Computed values

Within r2SCAN+rVV10, isopropoxodimethylaluminium adsorbed on bare TiN(100) (1.16 nm² cell) (remark: not checked against measurements) is found to have a molecular adsorption energy (negative if bound) of -2.89 eV.
A Cu dopant on a Hf site (Cu_Hf) in monoclinic hafnium oxide [P21/c] (total magnetic moment 2 μB for q = -1 and 1 μB for q = -2, metastable configuration at q = -2) was studied in DD-r2SCAN (remark: the spin is unsure; such values missed their lab check), where its emission FWHM at 0 K for electron capture in charge state -1 equals 0.55 eV.
An unsupported (100) film with a thickness of 1.23 nm, made of silver (Ag) [Fm-3m] (6-layer slab) was studied in PBEsol on rescaled r2SCAN geometries, where its DOS at EF equals 0.257 states/(eV atom).
gaseous ZrCl3(SMe) (name: trichloro(methanethiolato)zirconium) was studied in binary-encounter-Bethe (BEB) theory on Hartree-Fock orbitals with an ωB97M-V threshold (remark: not checked against measurements; Hartree-Fock's electronic state may differ from DFT's), where its peak value of the total electron ionisation cross-section Q_ion equals 18.6 Å² and its incident electron energy at maximum ionization cross section equals 71 eV.
An O atom (bonded to 2 In and 2 Ga; 3.86 Å from the defect) at interstitial H (charge +1; as a hydroxyl; nearest metals In at 2.6 Å, In at 2.7 Å, In at 2.7 Å, In at 3.0 Å and Ga at 3.0 Å) in amorphous InGaO_x (In/Ga = 1/1) was studied in DFT-r2SCAN (remark: such values missed their lab check; a learned potential made the glass; includes a lasting rearrangement of the glass), where its ¹⁷O C_Q equals -2.13 MHz and its quadrupolar asymmetry parameter ηQ equals 0.30.
Within r2SCAN on HSE06 geometries, a vacancy of Si in HfSiO4 [I41/amd] (charge 0, spin 1, about C1 symmetry, nucleus: O with 1 Si at 1.63 Å and 2 Hf at 2.15 to 2.23 Å, 3.28 Å from the atom with the most spin) (remark: a lower, rearranged state exists; the state is in doubt; the sign means little, as η is near 1) is found to have a CQ(¹⁷O) of -2.42 MHz.
The reaction BH3(g) → BH2* + H* (dissociative adsorption; BH2 goes to the Sb atom and H to the Si atom) at the two atoms of one dimer (bare Si and bare Sb) on clean Si(001) 2×1 (A = 2.36 nm² per surface cell) was studied in r2SCAN+rVV10 (remark: this method missed its lab check on barriers; a higher saddle may lie on the way), where its TS energy vs. separated reactants equals -0.62 eV.
The reaction B2H6 → B2H5* + H* on bare Si0.5Ge0.5(100), with buckled dimers (p(2×2)) (1.22 nm² cell) was studied in optB88-vdW//r2SCAN+rVV10 (remark: not checked against measurements; one random arrangement of the alloy; other bonds change too), where its reaction energy with the products still adsorbed, referenced to the separated reactants equals -1.13 eV.
the gas-phase reaction NbEt5 → NbHEt4 + C2H4 was studied in ωB97M-V (remark: not checked against measurements; the saddle lies below the separated products), where its single-step barrier height in enthalpy at 298 K equals 99.2 kJ mol⁻¹, its ΔG^‡ for one step at 298 K, 1 bar equals 105 kJ mol⁻¹, its ΔG^‡ for one step at 500 K, 1 bar equals 108 kJ mol⁻¹, its ΔG^‡ for one step at 700 K, 1 bar equals 112 kJ mol⁻¹ and its ΔS‡ (298 K, 1 bar), one step equals -19 J/(mol K).
Within HSE06 ΔSCF on r2SCAN+rVV10 geometries, a Zr atom (in Cl2H2NZr; bonded to N and 2 Cl, and to 2 O of the surface) of the adsorbed product of the step O-ZrCl3* + NH3 → O-ZrCl2(NH2)* + HCl (earlier: ZrCl4 binds at O-H and loses Cl as HCl) on (101) face of alpha-cristobalite SiO2 carrying 4.9 hydroxyls per square nanometre as single silanols (surface coverage 0.61 nm⁻²) (remark: its lab check passed, but had no case like this; its calibration, in a metal, may not carry over; the product may have lower forms; less sure for a transition metal in a compound) is found to have a Zr 3d5/2 BE (vs. E_vac of the adsorbate-free surface, one-point calibration to experiment) of 188.22 eV.
the gas-phase ion-pair formation e⁻ + SiH2(OEt)2 → SiH2(OEt)⁻ + OEt⁺ (rearranged) + e⁻ was studied in PBE0-D3(BJ)//ωB97X-D3(BJ) (remark: not checked against measurements), where its thermodynamic threshold energy at 0 K equals 9.89 eV.
the gas-phase ion-pair formation e⁻ + ZnCl(dmp) → Zn(dmp)⁺ + Cl⁻ + e⁻ (dmp: 3-dimethylaminopropyl) was studied in PBE0-D3(BJ)//ωB97X-D3(BJ) (remark: not checked against measurements), where its thermodynamic threshold energy at 0 K equals 6.99 eV.
Within DFT-r2SCAN, InP (F-43m) at a substitutional Sn doping level of 7.3×10²⁰ cm⁻³ (In-site dopant fraction x = 3.7%) (regular array of uncharged dopant atoms, r2SCAN+rVV10-optimized cell of the undoped host, spin-orbit effects omitted) (remark: not checked against measurements) is found to have a shift with doping of the lowest-lying state of the split conduction band minimum (CBM) of -0.158 eV, a fraction of conduction-band-edge spectral weight in the lowest of the split levels of 84 %, a shift of the second-lowest split CBM level upon doping of 0.399 eV and a spectral weight (split conduction band edge, 2nd-lowest level) of 16 %.
the gas-phase dissociative electron attachment e⁻ + MoOBr4 → MoBr4⁻ + O was studied in PBE0-D3(BJ)//ωB97X-D3(BJ) (remark: not checked against measurements), where its thermodynamic threshold energy at 0 K equals 1.57 eV.
Within harmonic transition-state theory on rev-vdW-DF2, the reaction Ir(C2H4)2(Cp)* + O* → Ir(C2H4)2* + cyclo[CH(O)CHCHCHCH]* on Ir(211) (remark: this method missed its lab check on barriers; only an estimate, as no saddle converged) is found to have a log10 k_fwd (s⁻¹ per site, unit coverages) at 200 °C of 3.4, a log10 k_fwd (s⁻¹ per site, unit coverages) at 300 °C of 5.5, a log10 k_fwd (s⁻¹ per site, unit coverages) at 400 °C of 7.1 and a common logarithm of the rate constant of the back reaction in s⁻¹ per site, at 300 °C and unit coverages of -5.3.
Within transition-state theory on r2SCAN+rVV10, the reaction N-H* + SiMe3Cl → N-SiMe2Cl* + CH4 (first ligand exchange) on β-Si3N4(0001) terminated with 6.0 NH2 and 6.0 NH groups per nm² (A = 1.50 nm² per surface cell) (remark: this method missed its lab check on barriers; a higher saddle may lie on the way) is found to have a log10 of the rate constant in s⁻¹ from the adsorbed state at 300 °C of -7.8 and a log10 of the rate constant in s⁻¹ from the adsorbed state at 400 °C of -5.1.
Within optB88-vdW//rev-vdW-DF2, the reaction MoF2* + H* → MoF* + HF* on Si-terminated tetragonal MoSi2(112) (remark: this method puts whole depositions too far uphill; the surface itself rearranges) is found to have a ΔrE for separately adsorbed species of 0.06 eV.
Within DFT (LDA), anatase TiO2 co-doped with 1 Er substituting for Ti and 1 interstitial H per 8 formula units (lowest-energy configuration found, zero stress, space group P1, axes of the ideal anatase cell with a ≤ b) (remark: not checked against measurements; functionals disagree on whether it's polar; the cell is polar, so this may be a frozen ferroelectric's response; includes local shifts around the defects) is found to have an ionic polarisation (point-charge model, formal valences) of 5.1 μC/cm2.
Within scalar-relativistic PBE0, the isolated neutral Sc–Sc diatomic system (lowest-energy state found, with respect to the isolated atoms) (remark: not checked against measurements) is found to have a pair interaction energy at an interatomic distance of 1.8 Å of 1.371 eV, a pair interaction energy at an interatomic distance of 2 Å of 0.162 eV and a pair interaction energy at an interatomic distance of 2.2 Å of -0.229 eV.
Within DFT-r2SCAN, an O-site vacancy (V_O) in IGZO (InGaZnO4) [P2/m] (Ga and Zn ordered in rows, charge +2, on the O site with 1 Ga at 1.94 Å and 3 In at 2.21 to 2.23 Å, atom: Ga with 4 O at 1.83 to 1.89 Å, 5.1 Å from the defect) is found to have a QTAIM atomic charge of Ga in the ground state of 1.89 e and a change in Ga Bader charge relative to the perfect crystal of -0.04 e.
Within r2SCAN+rVV10//rev-vdW-DF2, the surface reaction Ir(CH2CHCH2)2(CH2CHCH)_ads → Ir(CH2CHCH2)2_ads + CH2CHCH_ads at the Al/Ir-terminated (110) surface of IrAl (remark: this method puts whole depositions too far uphill; a bond is so stretched that an adsorbate may be little more than its pieces) is found to have a ΔrE for separately adsorbed species of 0.08 eV.
Ru-terminated CsCl-type RuSi(100) with a flat, clean surface (primitive surface cell) was studied in LAK + Boltzmann transport (remark: the same calculation in r2SCAN missed its lab check on pure metals), where its fraction of drift momentum lost in surface scattering, 1 - p (0 if specular) equals 0.180, its (ρ − ρ_bulk)·d per surface of a thick film equals 5.83 μΩ cm nm, its diffuse scattering fraction 1 - p before relaxation (0 for specular scattering) equals 0.089 and its dρ/d(1/t) per surface in the thick-film limit for specularity parameter p = 0 equals 32.43 μΩ cm nm.
Within r2SCAN + T-matrix and Boltzmann transport, a Pb dopant on a Ga site (Pb_Ga) in gallium arsenide (GaAs) (defect charge +1, carrier-phonon scattering not included) (remark: this method missed its lab check on dopants that give free carriers; the defect's scattering is probably a little low) is found to have a lattice thermal conductivity (LTC) with 1 × 10^17 defects/cm^3 at T = 300 K of 42.5 W/(m·K), a phonon heat conductivity for 1 × 10¹⁸ defects per cubic centimetre at 300 K of 41.5 W/(m·K), a lattice thermal conductivity (LTC) with 1 × 10^19 defects/cm^3 at T = 300 K of 36.5 W/(m·K), a 300 K lattice thermal conductivity at a defect density of 1E20 cm-3 of 24.0 W/(m·K) and a lattice thermal conductivity at 300 K for a defect concentration of 1 × 10²¹ cm⁻³ of 9.92 W/(m·K).
Within B2GP-PLYP-D3(BJ)//ωB97X-D3(BJ), gaseous Ta(vinyl)Cl4 (name: tetrachloro(vinyl)tantalum) (remark: not checked against measurements) is found to have a VIE of 10.40 eV, a first adiabatic ionization energy (cation relaxes to a rearranged structure) of 8.92 eV, an EA_v of 1.88 eV, an EA_adiab of 2.16 eV and a VDE of the anion of 2.39 eV.